Calculated properties

r²SCAN+rVV10 gives TlHoTe₂(101̄7) [R3̄m] a surface formation energy of 0.44 J/m².